Simulation summary

crystal & space group & case & method & result \\
\hline
H$_{3}$PO$_{4}$ & R3 & - & HSE06 hybrid DFT & calculated direct gap E$_{g}$^dir 8.36 eV \\
CsCuSe4 & P212121 & - & r2SCAN meta-GGA & calculated direct gap E$_{g}$^dir 1.37 eV \\
EuB$_{2}$OF$_{6}$ & P1 & - & r2SCAN meta-GGA & calculated direct gap E$_{g}$^dir 2.61 eV \\
RbAu & Pm-3m & - & HSE06 hybrid DFT & calculated direct gap E$_{g}$^dir 1.81 eV \\
Hf$_{2}$VO$_{5}$ & Cmcm & - & DFT (PBE) & calculated direct gap E$_{g}$^dir 0.36 eV \\
CsFeTiO4 & F-43m & - & r2SCAN meta-GGA & calculated direct gap E$_{g}$^dir 2.69 eV \\
NaLi$_{2}$BeAlS$_{4}$ & P2$_{1}$ & spin-unpolarized & r2SCANh & calculated direct gap E$_{g}$^dir 5.29 eV; density 1.93 g/cc \\
BaCaFeN$_{2}$ & C2/m & - & r2SCAN meta-GGA & calculated direct gap E$_{g}$^dir 1.08 eV \\
ZrSn$_{2}$S$_{6}$ & P$\bar{3}$1m & - & HSE06 hybrid DFT & calculated direct gap E$_{g}$^dir 1.64 eV \\
HgCdTe$_{2}$ & R32 & - & HSE06 hybrid DFT & calculated direct gap E$_{g}$^dir 0.65 eV \\
KMgInAs$_{2}$ & I$\bar{4}$m2 & - & HSEsol & calculated direct gap E$_{g}$^dir 1.19 eV; density 4.05 g/cc \\
Tl$_{2}$PoSe$_{4}$ & C2/m & - & HSE06 hybrid DFT & calculated direct gap E$_{g}$^dir 1.12 eV; calculated E$_{gap}$ with SO coupling 0.97 eV \\